Calculated properties

r²SCAN gives Re incorporated on the Hf sublattice in zircon-type hafnium silicate a Bader charge on Re for defect charge state q = -3 of 0.76 e.